Calculated properties

substitutional Mo on a Si site at the tetragonal MoSi<sub>2</sub>(110)/bilayer-graphene coincidence interface, one antisite defect per 0.71 nm², 4:13 surface-cell match, 13.9° rotation, graphene strains of 2.1% and 1.8%; RPBE+D4 (remark: the same calculation in r2SCAN missed its lab check; an idealized interface, with no sites tried inside the graphene; its dispersion energy is unsure; its electronic state is unsure); Rice-Wang change in the work of separation per antisite atom (negative if embrittling) (antisite atom on the graphene fracture surface) 6.81 eV
single zirconium adatom at an A-type step, with its square microfacet, on Hf(0001); transition-state theory on r2SCAN+rVV10 with PBEsol's prefactor (remark: this method missed its lab check on barriers; the slab's magnetism may be an artefact; the prefactor is assumed, and may be tenfold off); rate per path of descending the step by exchange (25 °C) 9.5 s⁻¹; rate per path of descending the step by exchange (100 °C) 2000 s⁻¹; rate per path of descending the step by exchange (250 °C) 860000 s⁻¹; rate per path of descending the step by exchange (400 °C) 2.5e+07 s⁻¹
ferroelectric orthorhombic (Pca2_1) Hf<sub>0.5</sub>Zr<sub>0.5</sub>O<sub>2</sub>(111) sandwiched between short-circuited Pt(111) electrodes, 6 cation planes thick, ordered alloy, fcc Pt strained to fit the film, abrupt single-domain model, polarization counted from cubic fluorite, with 1/2 O added and 1/2 H added for each outermost cation at its top interface, at the bottom electrode; TASK on r2SCAN+rVV10 geometries (remark: the same calculation in r2SCAN+rVV10 missed its lab check; an electrode reconstructed; includes any change in the interface's bonding); change in the electron barrier on polarization switching (pointing away from the electrode minus toward it) 0.18 eV
monoclinic HfO2 (space group P21/c), Lu on Hf's site next to a vacancy of O, charge +1, on the O site with 3 Hf at 2.04 to 2.14 Å, atom: Hf with 6 O at 2.02 to 2.15 Å, 2.3 Å from the defect; HSE06 ΔSCF on r2SCAN geometries (remark: such values missed their lab check, which had only other elements; the frozen core may make Hf's shifts 10 to 20% too large); core-level Hf 4f binding-energy shift (relative to the perfect crystal) 0.45 eV
clean titanium (0001) surface, ordered monolayer of the carboxylic acid C7H6O2 (R-COOH → RCOO* + ½ H2, R = phenyl); optB88-vdW on rev-vdW-DF2 geometries (remark: not checked against measurements; r2SCAN+rVV10's magnetism here may be an artefact; a small difference, which magnifies errors; at one density or more, a carboxylate has bent over, and binds through its carbon too; at one density or more, without spin, though the layer may be magnetic); reaction energy per added molecule (on going from 3.37 to 3.85 per nm², negative if favourable) -4.9 eV; reaction energy per added molecule (on going from 3.85 to 4.49 per nm², negative if favourable) -6.0 eV
OH/H-terminated Si(100)-(2×1) (one of each per dimer, all OH on the same side of the dimer row), N atom (in C6H19AlN3; bonded to H, 2 C and Al) of reacted Al(NMe2)3 (turned into C6H19AlN3 (with H from the slab, on O)), areal coverage of 0.85 per square nanometer; HSE06 ΔSCF on r2SCAN+rVV10 geometries (remark: its lab check passed, but had no case like this; the surface is metastable, as it has a lower form; other products may be lower); core-level N 1s binding energy (from the vacuum level of the adsorbate-free surface, calibrated to one measured line) 405.88 eV
Mo<sub>2</sub>C (space group Pbcn), O<sub>i</sub>, 1 bar O<sub>2</sub> atmosphere, in the absence of compound formation; PBEsol on rescaled r2SCAN geometries (remark: not checked against measurements; the lowest interstitial has a host atom off its site, which may take a high barrier to reach; in the undisturbed crystal it would dissolve less, bind to vacancies more strongly and perhaps move faster; beyond the dilute limit, so only a formal value); log10 of the solubility in O atoms per host atom (100 °C) -0.5
GaSb (space group F-43m), interstitial H at the core of the 30° Shockley partial dislocation with Sb core atoms, Burgers vector 1/6⟨112⟩, line along ⟨110⟩, glide plane (111), core structure: glide set, with its core atoms paired along the line, one defect per 17.3 Å of line; DFT (r2SCAN) (remark: this method missed its lab check in Si; includes the potential of a charged line, which depends on the cell); binding energy to the dislocation (positive if they attract, Fermi level 0.09 eV above the valence band) 0.71 eV; binding energy to the dislocation (positive if they attract, Fermi level 0.36 eV above the valence band) 1.15 eV
a shorted capacitor of polar (Pca21) Hf0.5Zr0.5O2 (001) between Hf-ended HfN(111) electrodes, 8 cation planes thick, ordered alloy, rock-salt HfN strained to fit the film, abrupt single-domain model, polarization counted from cubic fluorite; TASK on r2SCAN+rVV10 geometries (remark: the same calculation in r2SCAN+rVV10 missed its lab check; the electrode is strained by up to 5.3%; includes any change in the interface's bonding); change in the electron barrier on polarization switching (pointing away from the electrode minus toward it) 0.58 eV
alpha-Al<sub>2</sub>O<sub>3</sub>, C<sub>Al</sub>–Zr<sub>Al</sub> pair, charge +1, spin 1/2, about C3 symmetry, nucleus: O with 4 Al at 1.84 to 2.00 Å, 3.86 Å from the atom with the most spin, mean of 3 alike; r2SCAN on HSE06 geometries (remark: this charge is never the stable one; in a test radical the isotropic part was over 25% off the all-electron value); isotropic ¹⁷O hyperfine coupling a -6.86 MHz; axial ¹⁷O hyperfine coupling b (A∥ = a + 2b) -0.83 MHz
amorphous SiO<sub>2</sub> with 1.4 × 10¹⁴ free OH groups/cm², etch step (*O)3SiF + HF(g) + NH3(g) → (*O)2SiF2 + *OH + NH3(g) (HF breaking the Si-O back bond, with NH3 as the proton's relay), Si site, starting coordination 1 F (1.58 Å) + 3 O (1.63, 1.63, 1.65 Å), rupture of the 1.65 Å bond, lateral cell area 1.45 nm²; rev-vdW-DF2//r2SCAN+rVV10 (remark: r2SCAN+rVV10 missed its lab check on barriers; a barrierless path may exist; a higher saddle may lie on the way; one patch of a glass that a learned potential made; one site of one small amorphous model; the saddle covers only a later part of the step; the surface is metastable, as it has a lower form); activation barrier (from the start of the path) 0.08 eV; transition-state energy (relative to the separated reactants) -1.34 eV; overall barrier (largest rise from any state to a later one, desorption included) 0.58 eV
Si in fcc Al at the Σ = 11 symmetric tilt boundary, GB plane (332), rotation axis [1-10], Al substitutional site, 2.6 Å off the boundary plane, 1 solute/1.12 nm²; DFT (r2SCAN) (remark: this method missed its lab check); segregation energy from a substitutional site in bulk Al (negative if bound) -0.16 eV
outward diffusion of N at the Ru(10-11) surface, 1.5 N atoms/nm², from its most stable site 2.15 to 4.3 Å deep to that up to 2.15 Å deep; RPBE + harmonic transition-state theory on rescaled rev-vdW-DF2 geometries and vibrations (remark: the same calculation in rev-vdW-DF2 missed its lab check); log10 of the rate constant in s⁻¹ (200 °C) 1.1; log10 of the rate constant in s⁻¹ (300 °C) 3.2; log10 of the rate constant in s⁻¹ (400 °C) 4.6
Al<sub>3</sub>Nb (space group I4/mmm), vacancy-mediated Sc diffusion, substitutional on the Al site, paired with an Al vacancy, chemical potentials limited by the elemental phases or spontaneous vacancy formation, competing compounds neglected; optB86b-vdW on r2SCAN geometries (remark: the same calculation in r2SCAN missed its lab check; diffusion in real samples may be far faster); activation energy of diffusion with equilibrium vacancies (Nb-rich) 2.76 eV; activation energy of diffusion with equilibrium vacancies (Al-rich) 3.32 eV
InGaZnO<sub>4</sub> in the amorphous state, In atom (bonded to 6 O; to 5 O without the defect; 2.73 Å from the defect) at interstitial H (charge +1; as a hydroxyl; nearest metals Ga at 2.6 Å, In at 2.7 Å, In at 2.7 Å, Ga at 3.0 Å and Zn at 3.4 Å); HSE06 on r2SCAN geometries (remark: such values missed their lab check, which had only other elements; a learned potential made the glass; includes a lasting rearrangement of the glass); quadrupole coupling C_Q of ¹¹⁵In -297 MHz
an O vacancy with added F near the interface of amorphous HfO2 on amorphous Al2O3, 5.5 Å into the amorphous HfO2 from interface 1; DFT (r2SCAN) (remark: one site in one model; includes a wider rearrangement of the stack; not checked against measurements); binding energy (positive if bound) relative to interstitial F 5.2 Å into the amorphous HfO2 (Fermi level at the CBM of amorphous HfO2) -0.71 eV